Calculated properties

Within PBEsol, tetragonal ordered Ga₀.₂Sc₀.₈N in I4/m is found to have a single-crystal elastic constant C13 of 121.5 GPa, a single-crystal elastic constant C33 of 388.6 GPa and a single-crystal elastic constant C44 of 161.2 GPa.

rhombohedral Zn₆SSe₅ in R3 was studied in r2SCAN, where its single-crystal elastic constant C13 equals 37.80 GPa, its single-crystal elastic constant C33 equals 130.6 GPa, its single-crystal elastic constant C44 equals 25.41 GPa, its ν (Hill average) equals 0.303, its isotropic aggregate VP equals 4.584 km/s and its shear sound speed (polycrystalline) equals 2.437 km/s.